{"compound": "non-crystalline In–Ga–Zn oxide with [In]:[Ga]:[Zn] = 4:2:3", "system": "O atom (bonded to 1 In and 2 Ga; 2.94 Å from the defect) at an O vacancy (charge 0; the missing O was bonded to 1 In, 1 Ga and 1 Zn; nearest metals In at 1.4 Å, Zn at 1.9 Å, Zn at 2.7 Å, Ga at 3.1 Å and In at 3.4 Å)", "method": "HSE06 on r2SCAN geometries", "remark": "such values missed their lab check; a learned potential made the glass", "¹⁷O quadrupole coupling constant (C_Q) [MHz]": 4.99}
{"compound": "H₂SO₄-aided B-O hydrolysis step in the aqueous etching of borosilicate glass (cluster model B(OH)₂-OSi(OH)₃)", "system": "microsolvated by 3 additional H2O, c(preassociated etchant) = 1 mol/L, associative path", "method": "ωB97M-V/SMD//B3LYP-D4", "remark": "this method missed its lab check", "Gibbs energy change ΔG for forming the prereaction complex from the separated reactants at 25 °C [kJ mol⁻¹]": 21.7, "G(TS1) − G(separated reactants) for B–O formation at 25 °C [kJ mol⁻¹]": 46.3, "ΔG for forming the first intermediate, an adduct, from the separate reactants at 25 °C [kJ mol⁻¹]": 30.0, "ΔG(separated reactants → adduct Int2) at 25 °C [kJ mol⁻¹]": 55.1, "Gibbs free energy of TS3 (B-O bond cleavage) relative to the separated reactants at 25 °C [kJ mol⁻¹]": 57.8, "relative Gibbs energy of the post-reaction complex (25 °C, separated reactants as zero) [kJ mol⁻¹]": 17.3}